At the transition-state theory on rev-vdW-DF2//r2SCAN+rVV10 level, the reaction RuO4 → RuO4* (between the inhibitors) at a full inhibitor layer of benzotriazole (bound by benzotriazole → C6H4N3* + ½ H2; 5.0 per nm²), less one molecule per cell, on clean (100) surface of TiN (surface cell area 1.78 nm², p = 10 Pa) (remark: not checked against measurements; from a constrained structure, not a true saddle; the adsorbed precursor is ionized, so this holds only at about one per cell; the top may be a constrained point on the way into the layer; with estimated vibrations) shows a base-10 logarithm of the per-site net rate in s⁻¹ at 150 °C, assuming no competing reactions of -6.8, a base-10 logarithm of the per-site net rate in s⁻¹ at 250 °C, assuming no competing reactions of -5.4 and a base-10 logarithm of the per-site net rate in s⁻¹ at 350 °C, assuming no competing reactions of -4.4.
According to transition-state theory on optB88-vdW//r2SCAN+rVV10, the reaction [C4H7O2]* + MoO2Cl2 → Cl* + [C4H7O2]MoO2Cl at a full inhibitor layer of butanoic acid (bound by nPrCOOH + NH2* → C4H7O2* + NH3; 4.3 per nm²), less one molecule per cell, on amorphous Si3N4 surface with 4.3 NH2 nm⁻² and 4.3 NH nm⁻² (surface cell area 1.16 nm², p = 10 Pa) (remark: not checked against measurements; an unconfirmed saddle; its edge-sharing tetrahedra may be unusually reactive; one patch of a glass that a learned potential made; the slab has a lower form; with estimated vibrations) has a base-10 logarithm of the per-site net rate in s⁻¹ at 250 °C, assuming no competing reactions of -8.3, a base-10 logarithm of the per-site net rate in s⁻¹ at 400 °C, assuming no competing reactions of -6.7 and a base-10 logarithm of the per-site net rate in s⁻¹ at 550 °C, assuming no competing reactions of -5.5.
According to transition-state theory on rev-vdW-DF2//r2SCAN+rVV10, the reaction TaCl5 → TaCl4* + Cl* at a full inhibitor layer of (dimethylamino)trimethylsilane (bound by SiMe3(NMe2) → SiC5H14N* + ½ H2; 2.0 per nm²) on bare tungsten(110) (surface cell area 1.48 nm², p = 10 Pa) (remark: not checked against measurements; from a constrained structure, not a true saddle; the inhibitors move aside, over an unknown barrier; the top may be a constrained point on the way into the layer; with estimated vibrations) has a base-10 logarithm of the per-site net rate in s⁻¹ at 250 °C, assuming no competing reactions of 1.6, a base-10 logarithm of the per-site net rate in s⁻¹ at 400 °C, assuming no competing reactions of 1.1 and a base-10 logarithm of the per-site net rate in s⁻¹ at 550 °C, assuming no competing reactions of 0.9.
At the transition-state theory on r2SCAN+rVV10 level, the reaction O-[C3H9Si]* + Ru(dmpd)2 → O-Ru(dmpd)* + [C3H9Si]dmpd (Ru(dmpd)2 = bis(2,4-dimethylpentadienyl)ruthenium) at a full inhibitor layer of (dimethylamino)trimethylsilane (bound by SiMe3(NMe2) + H* → SiC3H9* + C2H7N; 2.8 per nm²) on amorphous SiO2 with 4.1×10¹⁴ OH/cm² (surface cell area 1.45 nm², p = 10 Pa) (remark: not checked against measurements; from a constrained structure, not a true saddle; one patch of a glass that a learned potential made; the final products' energy is unknown; the slab has a lower form; with estimated vibrations) shows a base-10 logarithm of the per-site net rate in s⁻¹ at 150 °C, assuming no competing reactions of -51.3, a base-10 logarithm of the per-site net rate in s⁻¹ at 250 °C, assuming no competing reactions of -41.8 and a base-10 logarithm of the per-site net rate in s⁻¹ at 350 °C, assuming no competing reactions of -35.3.
At the transition-state theory on HSE06-D3(BJ)//r2SCAN+rVV10 level, the reaction [C2H3O2]* + Hf(NMe2)4 → NMe2* + [C2H3O2]Hf(NMe2)3 (Hf(NMe2)4 = tetrakis(dimethylamido)hafnium) at a full inhibitor layer of acetic acid (bound by AcOH + OH* → C2H3O2* + H2O; 3.4 per nm²), less one molecule per cell, on a-WO3 surface (4.1 OH nm⁻²) representing the native oxide of tungsten (surface cell area 1.46 nm², p = 10 Pa) (remark: not checked against measurements; from a constrained structure, not a true saddle; its electronic state is in doubt; may be too low, as electrons probably enter the slab's coarsely sampled conduction band; one patch of a glass that a learned potential made; with estimated vibrations) shows a base-10 logarithm of the per-site net rate in s⁻¹ at 150 °C, assuming no competing reactions of -13.9, a base-10 logarithm of the per-site net rate in s⁻¹ at 250 °C, assuming no competing reactions of -12.3 and a base-10 logarithm of the per-site net rate in s⁻¹ at 350 °C, assuming no competing reactions of -11.2.
According to transition-state theory on HSE06-D3(BJ)//r2SCAN+rVV10, the reaction O-H* + Mo(cht)(CO)3 → O-Mo(CO)3(cht·H)* (Mo(cht)(CO)3 = tricarbonyl(cycloheptatriene)molybdenum) on amorphous Al2O3 with 7.2×10¹⁴ OH/cm² (surface cell area 1.11 nm², p = 10 Pa) (remark: r2SCAN+rVV10 missed its lab check on sticking probabilities; a lower path may exist; includes a surface proton's move; one patch of a glass that a learned potential made; the product can fall back, so it assumes a further step that takes 1 s; the slab has a lower form; with estimated vibrations) has a base-10 logarithm of the per-site net rate in s⁻¹ at 150 °C, assuming no competing reactions of -10.3, a base-10 logarithm of the per-site net rate in s⁻¹ at 250 °C, assuming no competing reactions of -11.3, a base-10 logarithm of the per-site net rate in s⁻¹ at 350 °C, assuming no competing reactions of -11.9 and a base-10 logarithm of the per-site net rate in s⁻¹ at 450 °C, assuming no competing reactions of -12.4.
At the transition-state theory on rev-vdW-DF2//r2SCAN+rVV10 level, the reaction C6H13* → C6H12 + H* at a full inhibitor layer of hexanethiol (bound by HexSH → C6H13* + S* + ½ H2; 2.6 per nm²) on bare Mo(110) (1.54 nm² cell) (remark: r2SCAN+rVV10 missed its lab check on layers' densities and losses; the loss may only thin the layer) shows a base-10 logarithm of the per-site net rate in s⁻¹ at 150 °C, assuming no competing reactions of 5.1, a base-10 logarithm of the per-site net rate in s⁻¹ at 250 °C, assuming no competing reactions of 7.7, a base-10 logarithm of the per-site net rate in s⁻¹ at 350 °C, assuming no competing reactions of 9.4 and a base-10 logarithm of the per-site net rate in s⁻¹ at 450 °C, assuming no competing reactions of 10.6.
At the transition-state theory on r2SCAN+rVV10 level, the reaction [C11H19O2]* + HfCp(NMe2)3 → NMe2* + [C11H19O2]Hf(C5H5)(NMe2)2* (HfCp(NMe2)3 = (cyclopentadienyl)tris(dimethylamido)hafnium) at a full inhibitor layer of 2,2,6,6-tetramethyl-3,5-heptanedione (enol) (bound by Hthd → C11H19O2* + ½ H2; 1.3 per nm²) on bare Cu(111) (1.48 nm² cell, gas at 10 Pa) (remark: not checked against measurements; a product has no bond to the surface, and might desorb; from a constrained structure, not a true saddle; the top may be a constrained point on the way into the layer; with estimated vibrations) shows a base-10 logarithm of the per-site net rate in s⁻¹ at 150 °C, assuming no competing reactions of -10.8, a base-10 logarithm of the per-site net rate in s⁻¹ at 250 °C, assuming no competing reactions of -9.2 and a base-10 logarithm of the per-site net rate in s⁻¹ at 350 °C, assuming no competing reactions of -8.1.
According to transition-state theory on HSE06-D3(BJ)//r2SCAN+rVV10, the reaction HfCpCl3 → Hf(C5H5)Cl2* + Cl* (opening one of the surface's Si-Si bonds; HfCpCl3 = trichloro(cyclopentadienyl)hafnium) on Si(100)-(2×1) with two H per dimer, one on each dimer atom (surface cell area 1.18 nm², p = 10 Pa) (remark: r2SCAN+rVV10 missed its lab check on sticking probabilities; the product can fall back, so it assumes a further step that takes 1 s; with estimated vibrations) has a base-10 logarithm of the per-site net rate in s⁻¹ at 150 °C, assuming no competing reactions of -18.2, a base-10 logarithm of the per-site net rate in s⁻¹ at 250 °C, assuming no competing reactions of -17.6, a base-10 logarithm of the per-site net rate in s⁻¹ at 350 °C, assuming no competing reactions of -17.1 and a base-10 logarithm of the per-site net rate in s⁻¹ at 450 °C, assuming no competing reactions of -16.8.
According to transition-state theory on HSE06-D3(BJ)//r2SCAN+rVV10, the reaction [C4H9S]* + Hf(NMe2)4 → NMe2* + [C4H9S]Hf(NMe2)3 (Hf(NMe2)4 = tetrakis(dimethylamido)hafnium) at a full inhibitor layer of butanethiol (bound by BuSH + OH* → C4H9S* + H2O; 5.7 per nm²), less one molecule per cell, on native oxide of Co metal (wurtzite CoO(0001) model, 5.7 bridging OH groups per nm²) (surface cell area 1.40 nm², p = 10 Pa) (remark: not checked against measurements; from a constrained structure, not a true saddle; the final products' energy is unknown; with estimated vibrations) has a base-10 logarithm of the per-site net rate in s⁻¹ at 150 °C, assuming no competing reactions of -61.6, a base-10 logarithm of the per-site net rate in s⁻¹ at 250 °C, assuming no competing reactions of -50.9 and a base-10 logarithm of the per-site net rate in s⁻¹ at 350 °C, assuming no competing reactions of -43.5.
At the transition-state theory on optB88-vdW//r2SCAN+rVV10 level, the reaction O-H* + Hf(NMe2)4 → O-Hf(NMe2)3* + HNMe2 (Hf(NMe2)4 = tetrakis(dimethylamido)hafnium) at a full inhibitor layer of acetic acid (bound by AcOH + OH* → C2H3O2* + H2O; 4.5 per nm²), less one molecule per cell, on hydroxylated monoclinic ZrO2(-111), with 4.5 bridging OH per nm² (1.33 nm² cell, gas at 10 Pa) (remark: not checked against measurements; from a constrained structure, not a true saddle; with estimated vibrations) shows a base-10 logarithm of the per-site net rate in s⁻¹ at 150 °C, assuming no competing reactions of 4.1, a base-10 logarithm of the per-site net rate in s⁻¹ at 250 °C, assuming no competing reactions of 3.8 and a base-10 logarithm of the per-site net rate in s⁻¹ at 350 °C, assuming no competing reactions of 2.1.
According to transition-state theory on optB88-vdW//r2SCAN+rVV10, the reaction [C5H14NSi]* + Ta(NMe2)5 → NMe2* + [C5H14NSi]Ta(NMe2)4* (Ta(NMe2)5 = pentakis(dimethylamido)tantalum) at a full inhibitor layer of (dimethylamino)trimethylsilane (bound by SiMe3(NMe2) → SiC5H14N* + ½ H2; 1.9 per nm²) on bare Ru(0001) (1.57 nm² cell, gas at 10 Pa) (remark: not checked against measurements; from a constrained structure, not a true saddle; the final products' energy is unknown; with estimated vibrations) has a base-10 logarithm of the per-site net rate in s⁻¹ at 150 °C, assuming no competing reactions of -34.7, a base-10 logarithm of the per-site net rate in s⁻¹ at 250 °C, assuming no competing reactions of -29.4 and a base-10 logarithm of the per-site net rate in s⁻¹ at 350 °C, assuming no competing reactions of -25.7.
According to transition-state theory on HSE06-D3(BJ)//r2SCAN+rVV10, the reaction OH* + AcOH → OAc* + H2O (AcOH = acetic acid) on amorphous MoO3 surface bearing 4.1 OH groups per square nanometer, a model of the native oxide on Mo metal (surface cell area 1.46 nm², p = 10 Pa) (remark: r2SCAN+rVV10 missed its lab check on sticking probabilities; a lower path may exist; one patch of a glass that a learned potential made) has a base-10 logarithm of the per-site net rate in s⁻¹ at 150 °C, assuming no competing reactions of 2.2, a base-10 logarithm of the per-site net rate in s⁻¹ at 250 °C, assuming no competing reactions of 1.7, a base-10 logarithm of the per-site net rate in s⁻¹ at 350 °C, assuming no competing reactions of 1.3 and a base-10 logarithm of the per-site net rate in s⁻¹ at 450 °C, assuming no competing reactions of 1.0.
At the transition-state theory on rev-vdW-DF2//r2SCAN+rVV10 level, the reaction HfCl4 → HfCl4* (between the inhibitors) at a full inhibitor layer of (dimethylamino)trimethylsilane (bound by SiMe3(NMe2) → SiC5H14N* + ½ H2; 2.0 per nm²) on bare cobalt(0001) (surface cell area 1.47 nm², p = 10 Pa) (remark: not checked against measurements; from a constrained structure, not a true saddle; the inhibitors move aside, over an unknown barrier; the product can fall back, so it assumes a further step that takes 1 s; the top may be a constrained point on the way into the layer; with estimated vibrations) shows a base-10 logarithm of the per-site net rate in s⁻¹ at 150 °C, assuming no competing reactions of 3.4, a base-10 logarithm of the per-site net rate in s⁻¹ at 250 °C, assuming no competing reactions of 2.6 and a base-10 logarithm of the per-site net rate in s⁻¹ at 350 °C, assuming no competing reactions of 0.3.
At the transition-state theory on rev-vdW-DF2//r2SCAN+rVV10 level, the reaction O-H* + Hf(NMe2)4 → O-Hf(NMe2)3* + HNMe2 (Hf(NMe2)4 = tetrakis(dimethylamido)hafnium) at a full inhibitor layer of methoxytrimethylsilane (bound by SiMe3(OMe) + H* → SiC3H9* + CH4O; 2.5 per nm²) on amorphous HfO2 with 6.7×10¹⁴ OH/cm² (surface cell area 1.19 nm², p = 10 Pa) (remark: not checked against measurements; a surface atom is drawn up, over an unknown barrier; one patch of a glass that a learned potential made; the top may be a constrained point on the way into the layer; with estimated vibrations) shows a base-10 logarithm of the per-site net rate in s⁻¹ at 150 °C, assuming no competing reactions of -16.3, a base-10 logarithm of the per-site net rate in s⁻¹ at 250 °C, assuming no competing reactions of -14.2 and a base-10 logarithm of the per-site net rate in s⁻¹ at 350 °C, assuming no competing reactions of -12.8.
At the transition-state theory on r2SCAN+rVV10 level, the reaction O-H* + Ru(dmbd)(CO)3 → O-Ru(CO)3(dmbd·H)* (Ru(dmbd)(CO)3 = tricarbonyl(2,3-dimethylbutadiene)ruthenium) on amorphous Ta2O5 with 4.7×10¹⁴ OH/cm² (surface cell area 1.27 nm², p = 10 Pa) (remark: this method missed its lab check on sticking probabilities; a lower path may exist; one patch of a glass that a learned potential made; the product can fall back, so it assumes a further step that takes 1 s; the slab has a lower form) shows a base-10 logarithm of the per-site net rate in s⁻¹ at 150 °C, assuming no competing reactions of -2.0, a base-10 logarithm of the per-site net rate in s⁻¹ at 250 °C, assuming no competing reactions of -4.5, a base-10 logarithm of the per-site net rate in s⁻¹ at 350 °C, assuming no competing reactions of -6.2 and a base-10 logarithm of the per-site net rate in s⁻¹ at 450 °C, assuming no competing reactions of -7.5.
According to transition-state theory on r2SCAN+rVV10, the reaction Ge-H* + Ge2H6 → Ge-GeH2(GeH3)* + H2 on Si0.5Ge0.5(100)-(2×1), with one H on each dimer atom (1.22 nm² cell, gas at 10 Pa) (remark: this method missed its lab check on sticking probabilities; a lower path may exist; one random arrangement of the alloy) has a base-10 logarithm of the per-site net rate in s⁻¹ at 150 °C, assuming no competing reactions of -19.2, a base-10 logarithm of the per-site net rate in s⁻¹ at 250 °C, assuming no competing reactions of -15.4, a base-10 logarithm of the per-site net rate in s⁻¹ at 350 °C, assuming no competing reactions of -12.8 and a base-10 logarithm of the per-site net rate in s⁻¹ at 450 °C, assuming no competing reactions of -10.9.
According to transition-state theory on r2SCAN+rVV10, the reaction Ru(tmm)(CO)3 → Ru(tmm)(CO)2* + CO* (Ru(tmm)(CO)3 = tricarbonyl(trimethylenemethane)ruthenium) at a full inhibitor layer of acetylacetone (enol) (bound by Hacac → C5H7O2* + ½ H2; 2.4 per nm²), less one molecule per cell, on bare platinum(111) (surface cell area 1.67 nm², p = 10 Pa) (remark: not checked against measurements; the product can fall back, so it assumes a further step that takes 1 s; with estimated vibrations) has a base-10 logarithm of the per-site net rate in s⁻¹ at 150 °C, assuming no competing reactions of -1.3, a base-10 logarithm of the per-site net rate in s⁻¹ at 250 °C, assuming no competing reactions of -0.8 and a base-10 logarithm of the per-site net rate in s⁻¹ at 350 °C, assuming no competing reactions of -0.4.
At the transition-state theory on r2SCAN+rVV10 level, the reaction Hf(OiPr)4 → Hf(OiPr)3* + OiPr* (with further changes of bonds; Hf(OiPr)4 = tetraisopropoxohafnium) on Cu2O(100) with 5.6 bridging OH per 100 Å² (model for the native oxide on copper) (surface cell area 1.43 nm², p = 10 Pa) (remark: this method missed its lab check on sticking probabilities; a lower path may exist; crowded by its periodic images; includes a rearrangement of the surface; other bonds change too; the product can fall back, so it assumes a further step that takes 1 s; with estimated vibrations) shows a base-10 logarithm of the per-site net rate in s⁻¹ at 150 °C, assuming no competing reactions of -1.3, a base-10 logarithm of the per-site net rate in s⁻¹ at 250 °C, assuming no competing reactions of -1.5, a base-10 logarithm of the per-site net rate in s⁻¹ at 350 °C, assuming no competing reactions of -4.0 and a base-10 logarithm of the per-site net rate in s⁻¹ at 450 °C, assuming no competing reactions of -5.9.
At the transition-state theory on HSE06-D3(BJ)//r2SCAN+rVV10 level, the reaction O-H* + Ru(EtCp)2 → O-Ru(EtCp)* + EtCpH (Ru(EtCp)2 = bis(ethylcyclopentadienyl)ruthenium) at a full inhibitor layer of butanethiol (bound by BuSH + OH* → C4H9S* + H2O; 5.2 per nm²) on amorphous InGaZnO4 with 6.9×10¹⁴ OH/cm² (surface cell area 1.16 nm², p = 10 Pa) (remark: not checked against measurements; from a constrained structure, not a true saddle; one patch of a glass that a learned potential made; the final products' energy is unknown; the slab has a lower form; with estimated vibrations) shows a base-10 logarithm of the per-site net rate in s⁻¹ at 150 °C, assuming no competing reactions of -73.7, a base-10 logarithm of the per-site net rate in s⁻¹ at 250 °C, assuming no competing reactions of -59.9 and a base-10 logarithm of the per-site net rate in s⁻¹ at 350 °C, assuming no competing reactions of -50.6.